Simulation summary

* Cu2TaAl (space group Cm): DFT-r2SCAN average volume per atom 13.7 Å³ per atom
* RhSc3Mn2Na4O10 (space group P3m1, #156): DFT-HSE06 average volume per atom 11.7 Å³ per atom